(Ga, V)-codoped t-ZrO2 (P42/nmc) with dopants on 6.25% and 6.25% of cation sites, respectively, fully relaxed, single Zr28Ga2V2O64 SQS by DFT-PBEsol (remark: not checked against measurements; the tetragonal cell is distorted, and is tetragonal only on average) → shortest pseudocubic lattice parameter 5.062 Å, pseudocubic lattice parameter bpc, with apc ≤ bpc ≤ cpc 5.079 Å, longest cell edge in the pseudocubic setting 5.201 Å
Er-doped monoclinic HfO2 (P21/c) with Er on 12.5% of cation sites and charge-compensating vacancies on 3.12% of O sites, fully relaxed, single Hf28Er4O62 SQS by r2SCAN+rVV10 (remark: not checked against measurements) → shortest pseudocubic lattice parameter 5.138 Å, pseudocubic lattice parameter bpc, with apc ≤ bpc ≤ cpc 5.195 Å, longest cell edge in the pseudocubic setting 5.295 Å
Hf0.5Zr0.5O2 in the tetragonal P42/nmc phase with 6.25% silicon substitution on the cation sublattice, epitaxial constraint: polar phase (001), biaxial strain -3%, orientation of lowest energy for this phase, 1 SQS, Hf15Zr15Si2O64 by DFT-PBEsol (remark: not checked against measurements; the tetragonal cell is distorted, and is tetragonal only on average) → shortest pseudocubic lattice parameter 4.867 Å, pseudocubic lattice parameter bpc, with apc ≤ bpc ≤ cpc 5.124 Å, longest cell edge in the pseudocubic setting 5.257 Å
HfO2 in the tetragonal P42/nmc phase with 3.12% tellurium substitution on the cation sublattice, fully relaxed, single Hf31TeO64 SQS by DFT (LDA) (remark: not checked against measurements) → shortest pseudocubic lattice parameter 5.013 Å, pseudocubic lattice parameter bpc, with apc ≤ bpc ≤ cpc 5.013 Å, longest cell edge in the pseudocubic setting 5.110 Å
m-HfO2 (P21/c) with Ce on 6.25% of cation sites, dopants filling adjacent cation planes in turn normal to the polar-phase b axis, unstrained Hf30Ce2O64 supercell by DFT (LDA) → shortest pseudocubic lattice parameter 5.079 Å, pseudocubic lattice parameter bpc, with apc ≤ bpc ≤ cpc 5.164 Å, longest cell edge in the pseudocubic setting 5.230 Å
non-polar orthorhombic (Pbcn) HfO2 with Sc on 3.12% of the cation sites and Nb on 3.12% of the cation sites, stress-free, one quasi-random Hf30ScNbO64 cell by DFT-r2SCAN (remark: not checked against measurements) → shortest pseudocubic lattice parameter 4.899 Å, pseudocubic lattice parameter bpc, with apc ≤ bpc ≤ cpc 5.216 Å, longest cell edge in the pseudocubic setting 5.736 Å
HfO2 in the monoclinic P21/c phase, pinned to the (111) surface mesh of the polar phase at +3% biaxial strain, own lowest-energy film orientation by r2SCAN+rVV10 (remark: not checked against measurements) → shortest pseudocubic lattice parameter 4.956 Å, pseudocubic lattice parameter bpc, with apc ≤ bpc ≤ cpc 5.123 Å, longest cell edge in the pseudocubic setting 5.321 Å
barium-doped tetragonal HfO2 (space group P42/nmc) with Ba on 3.12% of its cation sites and compensating vacancies on 1.56% of its O sites, epitaxial constraint: polar phase (111), biaxial strain 0%, orientation of lowest energy for this phase, 1 SQS, Hf31BaO63 by DFT-PBEsol (remark: not checked against measurements; the tetragonal cell is distorted, and is tetragonal only on average) → shortest pseudocubic lattice parameter 5.089 Å, pseudocubic lattice parameter bpc, with apc ≤ bpc ≤ cpc 5.096 Å, longest cell edge in the pseudocubic setting 5.115 Å
Mg-doped monoclinic Hf0.5Zr0.5O2 (P21/c) with Mg on 3.12% of cation sites and charge-compensating vacancies on 1.56% of O sites, epitaxial constraint: polar phase (001), biaxial strain +3%, orientation of lowest energy for this phase, 1 SQS, Zr16Hf15MgO63 by DFT (LDA) (remark: not checked against measurements) → shortest pseudocubic lattice parameter 5.051 Å, pseudocubic lattice parameter bpc, with apc ≤ bpc ≤ cpc 5.145 Å, longest cell edge in the pseudocubic setting 5.343 Å
barium-doped tetragonal ZrO2 (space group P42/nmc) with Ba on 3.12% of its cation sites and compensating vacancies on 1.56% of its O sites, epitaxial constraint: polar phase (001), biaxial strain -1%, orientation of lowest energy for this phase, 1 SQS, Zr31BaO63 by DFT-r2SCAN (remark: not checked against measurements) → shortest pseudocubic lattice parameter 5.024 Å, pseudocubic lattice parameter bpc, with apc ≤ bpc ≤ cpc 5.146 Å, longest cell edge in the pseudocubic setting 5.255 Å
ZrO2 in the tetragonal P42/nmc phase, pinned to the (011) surface mesh of the polar phase at +3% biaxial strain, own lowest-energy film orientation by DFT-PBEsol (remark: not checked against measurements; the tetragonal cell is distorted, and is tetragonal only on average) → shortest pseudocubic lattice parameter 5.068 Å, pseudocubic lattice parameter bpc, with apc ≤ bpc ≤ cpc 5.068 Å, longest cell edge in the pseudocubic setting 5.415 Å
monoclinic (P21/c) Hf0.5Zr0.5O2 with Gd on 3.12% of the cation sites and Ta on 3.12% of the cation sites, stress-free, one quasi-random Hf15Zr15GdTaO64 cell by DFT-HSE06 (remark: not checked against measurements) → shortest pseudocubic lattice parameter 5.147 Å, pseudocubic lattice parameter bpc, with apc ≤ bpc ≤ cpc 5.191 Å, longest cell edge in the pseudocubic setting 5.320 Å
Ga-doped monoclinic ZrO2 (P21/c) with Ga on 6.25% of cation sites and charge-compensating vacancies on 1.56% of O sites, fully relaxed, single Zr30Ga2O63 SQS by DFT (LDA) (remark: not checked against measurements) → shortest pseudocubic lattice parameter 5.087 Å, pseudocubic lattice parameter bpc, with apc ≤ bpc ≤ cpc 5.147 Å, longest cell edge in the pseudocubic setting 5.249 Å
tetragonal (P42/nmc) Hf0.5Zr0.5O2 doped with Al on 6.25% of the cation sites, with compensating vacancies on 1.56% and uncompensated vacancies on 1.56% of the O sites, fully relaxed, single Hf15Zr15Al2O62 SQS by DFT-r2SCAN (remark: not checked against measurements; the tetragonal cell is distorted, and is tetragonal only on average) → shortest pseudocubic lattice parameter 5.060 Å, pseudocubic lattice parameter bpc, with apc ≤ bpc ≤ cpc 5.062 Å, longest cell edge in the pseudocubic setting 5.198 Å
Lu-doped monoclinic Hf0.5Zr0.5O2 (P21/c) with Lu on 6.25% of cation sites and charge-compensating vacancies on 1.56% of O sites, fully relaxed, single Hf15Zr15Lu2O63 SQS by DFT-HSE06 (remark: not checked against measurements) → shortest pseudocubic lattice parameter 5.157 Å, pseudocubic lattice parameter bpc, with apc ≤ bpc ≤ cpc 5.189 Å, longest cell edge in the pseudocubic setting 5.324 Å
polar o-ZrO2 with 3.12% of the cations replaced by Mg and 1.56% of the O sites left vacant as compensation, epitaxial constraint: polar phase (111), biaxial strain -3%, orientation of lowest energy for this phase, 1 SQS, Zr31MgO63 by DFT-PBEsol (remark: not checked against measurements) → shortest pseudocubic lattice parameter 5.018 Å, pseudocubic lattice parameter bpc, with apc ≤ bpc ≤ cpc 5.029 Å, longest cell edge in the pseudocubic setting 5.182 Å